Calculations on an O atom (bonded to 4 Zn at 1.97 to 2.15 Å) in a-In-Zn-O (cation ratio In:Zn = 1:5) (defect-free, melt-quenched sample 3) with r2SCAN meta-GGA (remark: such values missed their lab check; a learned potential made the glass) yield a C_Q(¹⁷O) of -3.12 MHz and a quadrupolar asymmetry parameter η$_Q$ of 0.22.
With r2SCAN meta-GGA, we obtain for an O atom (bonded to 2 In and 1 Ga; 3.68 Å from the defect) at interstitial H (charge +1; as a hydroxyl; nearest metals In at 2.7 Å, In at 2.8 Å, Zn at 2.9 Å, Zn at 2.9 Å and Ga at 3.1 Å) in a-InGaZnO (In:Ga:Zn = 1:1:2) (remark: such values missed their lab check; a learned potential made the glass) a C_Q(¹⁷O) of 5.17 MHz and a quadrupolar asymmetry parameter η$_Q$ of 0.40.
Calculations on an O atom (bonded to 1 Ga and 2 Zn at 1.81 to 2.13 Å) in amorphous Ga-Zn oxide (Ga:Zn = 5:1) (defect-free, quenched sample 5) with HSE06 on r2SCAN geometries (remark: such values missed their lab check; a learned potential made the glass) yield a C_Q(¹⁷O) of 5.05 MHz.
With r2SCAN meta-GGA, we obtain for an O atom (bonded to 2 In and 1 Zn at 1.99 to 2.09 Å) in a-InGaZnO (In:Ga:Zn = 5:1:6) (defect-free, melt-quenched sample 6) (remark: such values missed their lab check; a learned potential made the glass) a C_Q(¹⁷O) of 4.06 MHz and a quadrupolar asymmetry parameter η$_Q$ of 0.25.
Calculations on an O atom (neighbours Ga at 1.84 Å (which has 3 O), In at 2.09 Å (5 O), In at 2.13 Å (6 O); 3.39 Å from the defect) at an O vacancy holding one H (charge -1; as H on metal; the missing O was bonded to 2 In and 2 Ga; nearest metals In at 1.9 Å, Ga at 1.9 Å, Ga at 2.1 Å, In at 2.6 Å and Ga at 3.5 Å) in amorphous In-Ga oxide (In:Ga = 2:1) with r2SCAN meta-GGA (remark: such values missed their lab check; a learned potential made the glass; metals trap two of the electrons, and in HSE06 such forms are almost never as stable as charge +1) yield a C_Q(¹⁷O) of 4.37 MHz and a quadrupolar asymmetry parameter η$_Q$ of 0.07.
Calculations on an O atom (bonded to 2 Ga and 1 Zn; 3.38 Å from the defect) at an O vacancy (charge +2; the missing O was bonded to 2 Ga and 1 Zn; nearest metals Zn at 1.8 Å, Ga at 2.0 Å, Ga at 2.4 Å, Ga at 3.0 Å and Zn at 3.2 Å) in a-Ga-Zn-O (cation ratio Ga:Zn = 1:1) with HSE06 on r2SCAN geometries (remark: such values missed their lab check; a learned potential made the glass) yield a C_Q(¹⁷O) of 5.93 MHz.
With LAK on r2SCAN geometries, we obtain for an O atom (bonded to 2 In and 2 Ga; 2.61 Å from the defect) at an O vacancy (charge 0; the missing O was bonded to 3 In; nearest metals In at 1.7 Å, In at 2.1 Å, In at 2.5 Å, In at 3.1 Å and In at 3.1 Å) in a-InGaZnO (In:Ga:Zn = 4:1:1) (remark: such values missed their lab check; a learned potential made the glass; it may ionize in a larger cell) a C_Q(¹⁷O) of -3.38 MHz.
Calculations on an O atom (bonded to 3 In and 1 Ga; to 2 In and 1 Ga without the defect; 2.78 Å from the defect) at an O vacancy holding one H (charge -1; as H on metal; the missing O was bonded to 2 In, 1 Ga and 1 Zn; nearest metals Ga at 1.6 Å, In at 2.1 Å, In at 2.2 Å, Zn at 2.9 Å and Zn at 3.0 Å) in amorphous In-Ga-Zn oxide (In:Ga:Zn = 3:2:1) with r2SCAN meta-GGA (remark: such values missed their lab check; a learned potential made the glass; it may ionize in a larger cell; metals trap two of the electrons, and in HSE06 such forms are almost never as stable as charge +1; the sign means little, as η is near 1) yield a C_Q(¹⁷O) of -1.86 MHz and a quadrupolar asymmetry parameter η$_Q$ of 0.91.
With HSE06 on r2SCAN geometries, we obtain for an O atom (bonded to 3 In and 1 Zn; 3.65 Å from the defect) at interstitial H (charge -1; as H on metal; nearest metals In at 1.8 Å, In at 1.9 Å, In at 2.1 Å, Zn at 3.1 Å and In at 3.4 Å) in amorphous In-Zn oxide (In:Zn = 5:1) (remark: such values missed their lab check; a learned potential made the glass; the structure isn't a minimum in HSE06; usually not the lowest form at this charge) a C_Q(¹⁷O) of 3.46 MHz.
Calculations on an O atom (bonded to 3 Ga; 3.82 Å from the defect) at an O vacancy (charge +2; the missing O was bonded to 1 In, 1 Ga and 1 Zn; nearest metals Zn at 2.3 Å, In at 2.4 Å, Ga at 2.6 Å, In at 3.0 Å and In at 3.2 Å) in a-InGaZnO (In:Ga:Zn = 2:3:1) with r2SCAN meta-GGA (remark: such values missed their lab check; a learned potential made the glass; includes a lasting rearrangement of the glass) yield a C_Q(¹⁷O) of 4.97 MHz and a quadrupolar asymmetry parameter η$_Q$ of 0.60.
Calculations on an O atom (bonded to 1 In, 1 Ga and 2 Zn; 3.16 Å from the defect) at an O vacancy with one H 2.1 Å away (charge -1; as H on metal; the missing O was bonded to 1 Ga and 2 Zn; the metals nearest to the vacant site are Ga at 1.5 Å, Zn at 1.6 Å, Zn at 1.9 Å, Ga at 3.3 Å and Zn at 3.4 Å) in amorphous In-Ga-Zn oxide (In:Ga:Zn = 1:1:4) with r2SCAN meta-GGA (remark: such values missed their lab check; a learned potential made the glass; it may ionize in a larger cell; metals trap two of the electrons, and in HSE06 such forms are almost never as stable as charge +1) yield a C_Q(¹⁷O) of -2.35 MHz and a quadrupolar asymmetry parameter η$_Q$ of 0.66.
With HSE06 on r2SCAN geometries, we obtain for an O atom (bonded to 4 Zn at 1.94 to 2.05 Å) in a-Ga-Zn-O (cation ratio Ga:Zn = 1:2) (defect-free, melt-quenched sample 7) (remark: such values missed their lab check; a learned potential made the glass; the sign means little, as η is near 1) a C_Q(¹⁷O) of -3.02 MHz.
With HSE06 on r2SCAN geometries, we obtain for an O atom (bonded to 3 Ga at 1.82 to 1.89 Å) in amorphous Ga2O3 (defect-free, quenched sample 8) (remark: such values missed their lab check; a learned potential made the glass) a C_Q(¹⁷O) of 5.01 MHz.
Calculations on an O atom (bonded to 2 Ga and 2 Zn; 2.41 Å from the defect) at an O vacancy holding two H (charge 0; as two H on metals; the missing O was bonded to 2 Ga and 2 Zn; nearest metals Ga at 2.2 Å, Ga at 2.4 Å, Zn at 2.5 Å, Zn at 2.6 Å and Ga at 3.6 Å) in a-Ga-Zn-O (cation ratio Ga:Zn = 2:1) with r2SCAN meta-GGA (remark: such values missed their lab check; a learned potential made the glass) yield a C_Q(¹⁷O) of 1.91 MHz and a quadrupolar asymmetry parameter η$_Q$ of 0.78.
Calculations on an O atom (bonded to 3 In and 1 Zn; 2.38 Å from the defect) at an O vacancy (charge 0; the missing O was bonded to 2 In, 1 Ga and 1 Zn; nearest metals In at 1.7 Å, Ga at 1.8 Å, In at 2.7 Å, Zn at 2.7 Å and Ga at 3.6 Å) in a-InGaZnO (In:Ga:Zn = 3:1:2) with r2SCAN meta-GGA (remark: such values missed their lab check; a learned potential made the glass; the sign means little, as η is near 1) yield a C_Q(¹⁷O) of 1.32 MHz and a quadrupolar asymmetry parameter η$_Q$ of 0.96.
With HSE06 on r2SCAN geometries, we obtain for an O atom (bonded to 3 In at 2.06 to 2.13 Å) in a-In-Zn-O (cation ratio In:Zn = 2:1) (defect-free, melt-quenched sample 8) (remark: such values missed their lab check; a learned potential made the glass) a C_Q(¹⁷O) of 4.10 MHz.
Calculations on an O atom (bonded to 1 In, 1 Ga and 1 Zn; 3.28 Å from the defect) at an O vacancy holding one H (charge -1; as H on metal; the missing O was bonded to 1 In, 1 Ga and 1 Zn; nearest metals Ga at 1.5 Å, In at 1.8 Å, Zn at 2.3 Å, In at 3.4 Å and Ga at 3.6 Å) in a-InGaZnO (In:Ga:Zn = 1:4:1) with r2SCAN meta-GGA (remark: such values missed their lab check; a learned potential made the glass; metals trap two of the electrons, and in HSE06 such forms are almost never as stable as charge +1) yield a C_Q(¹⁷O) of 4.61 MHz and a quadrupolar asymmetry parameter η$_Q$ of 0.54.
Calculations on an O atom (bonded to 2 In and 2 Ga at 1.87 to 2.43 Å) in amorphous In-Ga oxide (In:Ga = 1:5) (defect-free, quenched sample 7) with HSE06 on r2SCAN geometries (remark: such values missed their lab check; a learned potential made the glass) yield a C_Q(¹⁷O) of 2.34 MHz.
Calculations on an O atom (bonded to 3 Ga; 3.68 Å from the defect) at an O vacancy with one H 3.9 Å away (charge -1; as H on metal; the missing O was bonded to 1 In, 2 Ga and 1 Zn; the metals nearest to the vacant site are Ga at 1.8 Å, In at 2.0 Å, In at 2.2 Å, Zn at 2.5 Å and In at 3.2 Å) in a-InGaZnO (In:Ga:Zn = 1:2:1) with r2SCAN meta-GGA (remark: such values missed their lab check; a learned potential made the glass; the structure isn't a minimum in HSE06; metals trap two of the electrons, and in HSE06 such forms are almost never as stable as charge +1) yield a C_Q(¹⁷O) of 5.34 MHz and a quadrupolar asymmetry parameter η$_Q$ of 0.81.
With HSE06 on r2SCAN geometries, we obtain for an O atom (bonded to 2 In and 2 Zn at 2.04 to 2.13 Å) in amorphous In-Zn oxide (In:Zn = 1:2) (defect-free, quenched sample 5) (remark: such values missed their lab check; a learned potential made the glass) a C_Q(¹⁷O) of -1.73 MHz.
With r2SCAN meta-GGA, we obtain for an O atom (bonded to 2 In and 1 Ga; 3.27 Å from the defect) at an O vacancy (charge +2; the missing O was bonded to 3 In and 1 Ga; nearest metals In at 2.1 Å, Ga at 2.4 Å, In at 2.5 Å, In at 2.7 Å and Ga at 3.3 Å) in amorphous In-Ga oxide (In:Ga = 3:1) (remark: such values missed their lab check; a learned potential made the glass) a C_Q(¹⁷O) of 3.73 MHz and a quadrupolar asymmetry parameter η$_Q$ of 0.37.
Calculations on an O atom (bonded to 4 Zn at 1.93 to 2.11 Å) in a-Ga-Zn-O (cation ratio Ga:Zn = 1:5) (defect-free, melt-quenched sample 4) with HSE06 on r2SCAN geometries (remark: such values missed their lab check; a learned potential made the glass) yield a C_Q(¹⁷O) of -2.45 MHz.
With HSE06 on r2SCAN geometries, we obtain for an O atom (bonded to 1 In and 3 Zn; 3.16 Å from the defect) at interstitial H (charge -1; as H on metal; nearest metals In at 1.8 Å, Zn at 2.6 Å, In at 3.1 Å, Zn at 3.1 Å and Zn at 3.1 Å) in a-In-Zn-O (cation ratio In:Zn = 1:1) (remark: such values missed their lab check; a learned potential made the glass; usually not the lowest form at this charge) a C_Q(¹⁷O) of -2.79 MHz.
With LAK on r2SCAN geometries, we obtain for an O atom (neighbours Ga at 2.03 Å (which has 5 O), In at 2.11 Å (5 O), In at 2.14 Å (5 O), In at 2.24 Å (4 O); 2.49 Å from the defect) at an O vacancy holding one H (charge +1; as H on metal; the missing O was bonded to 3 In; nearest metals In at 1.9 Å, In at 2.1 Å, In at 2.3 Å, In at 3.1 Å and Ga at 3.3 Å) in a-InGaZnO (In:Ga:Zn = 2:1:1) (remark: such values missed their lab check; a learned potential made the glass; the sign means little, as η is near 1) a C_Q(¹⁷O) of 1.59 MHz and a quadrupolar asymmetry parameter η$_Q$ of 0.92.
Calculations on an O atom (bonded to 4 Zn at 1.93 to 2.07 Å) (the lower in coupling of 2 such) in a-In-Zn-O (cation ratio In:Zn = 1:3) (defect-free, melt-quenched sample 5) with r2SCAN meta-GGA (remark: such values missed their lab check; a learned potential made the glass) yield a C_Q(¹⁷O) of -1.75 MHz and a quadrupolar asymmetry parameter η$_Q$ of 0.59.
Calculations on an O atom (bonded to 4 Zn; 3.41 Å from the defect) at an O vacancy holding one H (charge +1; as H on metal; the missing O was bonded to 2 In and 2 Zn; nearest metals Zn at 2.0 Å, In at 2.3 Å, In at 2.3 Å, Zn at 3.0 Å and Zn at 3.1 Å) in a-InGaZnO (In:Ga:Zn = 2:1:3) with r2SCAN meta-GGA (remark: such values missed their lab check; a learned potential made the glass) yield a C_Q(¹⁷O) of 2.41 MHz and a quadrupolar asymmetry parameter η$_Q$ of 0.52.
Calculations on an O atom (bonded to 1 In, 1 Ga and 1 Zn; to 1 In, 1 Ga and 2 Zn without the defect; 1.49 Å from the defect) at an O vacancy with one H 4.3 Å away (charge +1; as H on metal; the missing O was bonded to 2 In and 1 Ga; the metals nearest to the vacant site are Ga at 1.9 Å, In at 2.4 Å, In at 2.9 Å, Zn at 3.3 Å and Zn at 4.0 Å) in low-density a-InGaZnO$_4$ model with ρ = 4.75 g·cm⁻³ with LAK on r2SCAN geometries (remark: such values missed their lab check; a learned potential made the glass) yield a C_Q(¹⁷O) of 4.29 MHz.
With HSE06 on r2SCAN geometries, we obtain for an O atom (neighbours Ga at 1.87 Å (which has 4 O), In at 2.04 Å (5 O), In at 2.04 Å (4 O); 2.4 Å from the defect) at an O vacancy holding one H (charge +1; as H on metal; the missing O was bonded to 4 In; nearest metals In at 2.1 Å, In at 2.3 Å, In at 2.3 Å, In at 2.5 Å and In at 3.1 Å) in a-InGaZnO (In:Ga:Zn = 3:1:1) (remark: such values missed their lab check; a learned potential made the glass) a C_Q(¹⁷O) of 5.77 MHz and a quadrupolar asymmetry parameter η$_Q$ of 0.36.
With r2SCAN meta-GGA, we obtain for an O atom (neighbours Ga at 1.81 Å (which has 4 O), In at 2.10 Å (6 O), In at 2.27 Å (5 O); 3.37 Å from the defect) at an O vacancy (charge 0; the missing O was bonded to 4 In; nearest metals In at 1.8 Å, In at 1.9 Å, In at 1.9 Å, In at 3.6 Å and In at 3.7 Å) in a-InGaZnO (In:Ga:Zn = 5:1:3) (remark: such values missed their lab check; a learned potential made the glass) a C_Q(¹⁷O) of 5.65 MHz and a quadrupolar asymmetry parameter η$_Q$ of 0.58.
With HSE06 on r2SCAN geometries, we obtain for an O atom (bonded to 3 In and 1 Zn; 2.81 Å from the defect) at an O vacancy holding one H (charge +1; as H on metal; the missing O was bonded to 3 In and 1 Ga; nearest metals Ga at 1.8 Å, In at 2.2 Å, In at 2.5 Å, In at 2.8 Å and In at 3.6 Å) in a-InGaZnO (In:Ga:Zn = 10:1:1) (remark: such values missed their lab check; a learned potential made the glass; the structure isn't a minimum in HSE06) a C_Q(¹⁷O) of 1.40 MHz.